DFT results

* NiPtO₄ in P-3m1: TM (remark: doubtful: the gap is so narrow that the bands may be inverted) hole effective mass (harmonic mean over directions) 2.489 m₀
* Cs₂BaCdAs₂ in C2: r²SCAN (remark: doubtful) hole effective mass (harmonic mean over directions) 2.637 m₀